Computed values

Task: estimate the GGA-PBEsol result for δ-hafnium nitride.
Answer: density of states within about 0.2 eV of the Fermi level 0.302 states/eV per atom and mean Fermi velocity 10.90 10⁵ m/s

Q: What does GGA-PBEsol give for V₂HfSi (space group Fm3̄m, cubic) (remark: doubtful)?
A: The density of states within about 0.2 eV of the Fermi level is 0.949 states/eV per atom and the mean Fermi velocity is 1.906 10⁵ m/s.

Q: What does PBE+D4 give for GaAlNSb (space group R3m) (at 2 GPa) (remark: doubtful: the k-mesh, or the interpolation on it, may be too coarse)?
A: The density of states within about 0.2 eV of the Fermi level is 0.234 states/eV per atom and the mean Fermi velocity is 9.360 10⁵ m/s.

Q: What does r²SCAN give for Zr₂InC MAX phase ((0001) biaxial strain, ε = +1.5%)?
A: The density of states within about 0.2 eV of the Fermi level is 0.265 states/eV per atom, the energy relative to the unstrained cell is 7.396 meV/atom and the mean in-plane stress, positive in tension is 4.237 GPa.

Task: estimate the r²SCAN+rVV10 result for TiSnSe4 (space group P2/m).
Answer: density of states within about 0.2 eV of the Fermi level 0.242 states/eV per atom

Q: What does r²SCAN give for Ca₂LaTaN₄ (space group I4̄m2, tetragonal) (remark: doubtful)?
A: The density of states within about 0.2 eV of the Fermi level is 0.019 states/eV per atom.

Task: estimate the GGA-PBEsol result for V₆AlP (space group Pm3̄, cubic).
Answer: density of states within about 0.2 eV of the Fermi level 1.357 states/eV per atom

Q: What does GGA-PBEsol give for NbTiN2 (space group P4/mmm) (-1% biaxial strain in the (100) plane)?
A: The density of states within about 0.2 eV of the Fermi level is 0.435 states/eV per atom, the mean Fermi velocity is 8.109 10⁵ m/s, the energy relative to the unstrained cell is 4.363 meV/atom and the mean in-plane stress, positive in tension is -6.289 GPa.

Q: What does GFN1-xTB (tight binding) give for Si5C3Ge2 (space group R3m)?
A: The density of states within about 0.2 eV of the Fermi level is 0.190 states/eV per atom.

Task: estimate the DFT-LDA result for PbCdSe₂ (space group Cm, monoclinic).
Answer: density of states within about 0.2 eV of the Fermi level 0.111 states/eV per atom

Q: What does r²SCAN give for ordered PtGe₀.₂₅Si₀.₇₅ (space group R3m, rhombohedral)?
A: The density of states within about 0.2 eV of the Fermi level is 0.190 states/eV per atom.

Q: What does GGA-PBEsol give for ordered Cs₀.₇₅Rb₀.₂₅ (space group Fm3̄m, cubic) ((111) biaxial strain, ε = +1%)?
A: The density of states within about 0.2 eV of the Fermi level is 1.074 states/eV per atom, the mean Fermi velocity is 4.486 10⁵ m/s, the energy relative to the unstrained cell is 0.341 meV/atom and the mean in-plane stress, positive in tension is 0.051 GPa.

Q: What does SCAN give for Ba₂RuPbO₆ (space group P4/mmm, tetragonal)?
A: The density of states within about 0.2 eV of the Fermi level is 0.149 states/eV per atom, the spin polarisation near the Fermi level is -41.53 % and the largest spin moment on one atom is 1.878 μB.

Q: What does WC give for Fe₃Co₃Ni₂ (space group Pmmm, orthorhombic)?
A: The density of states within about 0.2 eV of the Fermi level is 1.024 states/eV per atom, the spin polarisation near the Fermi level is -37.48 % and the largest spin moment on one atom is 2.570 μB.

Q: What does TPSS give for ordered Li₃Cd₀.₅Zn₀.₅ (space group R3̄m, rhombohedral) ((0001) biaxial strain, ε = -2.4%)?
A: The density of states within about 0.2 eV of the Fermi level is 0.433 states/eV per atom, the energy relative to the unstrained cell is 4.374 meV/atom and the mean in-plane stress, positive in tension is -1.342 GPa.

Q: What does GGA-PBEsol give for BaY₂Zr (space group P6̄m2, hexagonal) (uniaxially strained by +1% along [11̄00], zero transverse strain)?
A: The density of states within about 0.2 eV of the Fermi level is 1.363 states/eV per atom, the energy relative to the unstrained cell is 0.513 meV/atom and the uniaxial stress, positive in tension is 0.609 GPa.

Q: What does DFT-LDA give for Pb₂SiC (space group R3m, rhombohedral)?
A: The density of states within about 0.2 eV of the Fermi level is 0.324 states/eV per atom and the mean Fermi velocity is 6.654 10⁵ m/s.

Q: What does GGA-PBEsol give for MoGa₄ (space group Immm, orthorhombic) (remark: doubtful)?
A: The density of states within about 0.2 eV of the Fermi level is 0.252 states/eV per atom.

Q: What does PBE+D3(BJ) give for VPtSe4 (space group C2/m) (+1.2% biaxial strain in the (100) plane)?
A: The density of states within about 0.2 eV of the Fermi level is 0.412 states/eV per atom, the spin polarisation near the Fermi level is 62.31 %, the largest spin moment on one atom is 1.331 μB, the energy relative to the unstrained cell is 2.227 meV/atom and the mean in-plane stress, positive in tension is 1.482 GPa.

Task: estimate the GGA-PBE result for V₂WCrN₂ (space group P4mm, tetragonal).
Answer: density of states within about 0.2 eV of the Fermi level 0.506 states/eV per atom

Q: What does GGA-PBEsol give for RuRe₄ (space group I4/mmm, tetragonal) (3 GPa)?
A: The density of states within about 0.2 eV of the Fermi level is 0.949 states/eV per atom.

Q: What does r²SCAN give for niobium arsenide (NbAs) (space group P6̄m2, hexagonal)?
A: The density of states within about 0.2 eV of the Fermi level is 0.185 states/eV per atom, the shear modulus (Hill average) is 104.1 GPa, the Young's modulus (Hill average) is 258.9 GPa, the elastic constant C11 is 238.5 GPa, the elastic constant C12 is 97.94 GPa and the elastic constant C13 is 133.7 GPa.

Q: What does SCAN give for MgGe₂SnSe₅ (space group P3m1, trigonal) (remark: doubtful)?
A: The density of states within about 0.2 eV of the Fermi level is 0.172 states/eV per atom.

Task: estimate the GGA-PBE result for CSi7 (space group Amm2).
Answer: density of states within about 0.2 eV of the Fermi level 0.084 states/eV per atom